First-principles data

Compound	Symmetry	System	Method	Remark	Result
FePTe	P2₁/c, #14	-	r2SCAN meta-GGA	-	shear modulus 113 GPa; Young's modulus 262 GPa
Bi₃Cu	Pmna, #53	-	r2SCAN+rVV10	-	net moment 0.0 μB/atom
In₂MgO₅Sr	C2/m, #12	-	r2SCAN meta-GGA	-	density 6.19 g/cm³; energy above competing phases 58 meV/atom; cohesive energy 4.85 eV/atom
CuHK₂Mn₂Se₄	Aem2, #39	-	r2SCAN meta-GGA	-	bulk modulus 25 GPa
AgAlO₂	I4̄2d, #122	-	r2SCAN meta-GGA	-	bulk modulus 125 GPa
NbO₄Tc	I4₁md, #109	(100) facet	r2SCAN meta-GGA	-	work function 4.7 eV
NbNi₂Si	Pmn2₁, #31	without spin polarization	r2SCAN meta-GGA	-	density 7.84 g/cm³; cohesive energy 5.63 eV/atom; states at Fermi level 0.725 per eV per atom
Bi₆Mg₁₀MnTe₂	P3m1, #156	-	r2SCAN+rVV10	-	gain of the lowest order found, collinear or not, over the try's own 10.2 meV per magnetic atom; gain of a non-collinear order with the crystal held 7.6 meV per magnetic atom; gain of a non-collinear order over the lowest collinear one 7.3 meV per magnetic atom; lead of the lowest order, collinear or not, over parallel spins 77 meV per magnetic atom
ordered Na₀.₅Li₀.₅TiHF₆	P1, #1	-	r2SCAN0	-	calculated least direct gap 7.97 eV; density 2.54 g/cm³; energy above competing phases 45 meV/atom
Ac₂O₂Se	I4/mmm, #139	(001) facet	r2SCAN+rVV10	may be polar	surface energy 1.9 J/m2
Al2Sb3F15	P31m	-	r2SCAN meta-GGA	-	bulk modulus 27 GPa
Nb₇O₉V₂	P4/mmm, #123	-	r2SCAN meta-GGA	-	largest atomic moment 1.44 μB; magnetisation 0.01 T; size of the spin polarisation at Fermi level 4 %